First-principles data

r2SCAN gives TaV$_2$Mo$_5$ (I4/mmm, No. 139) a formation energy per atom of -0.11 eV atom⁻¹.